## LaSnTe in #139
r2SCAN+rVV10 results
interband part of Im ε(ω) at a photon energy of 0.5 eV: 12
interband part of Im ε(ω) at a photon energy of 0.75 eV: 7.9
interband part of Im ε(ω) at a photon energy of 1 eV: 17
interband part of Im ε(ω) at a photon energy of 1.25 eV: 11
interband part of Im ε(ω) at a photon energy of 1.5 eV: 6.6
interband part of Im ε(ω) at a photon energy of 2 eV: 5.1

## Ti$_{2}$CrPd in #123
r²SCAN results
interband part of Im ε(ω) at a photon energy of 3 eV: 21
interband part of Im ε(ω) at a photon energy of 5 eV: 11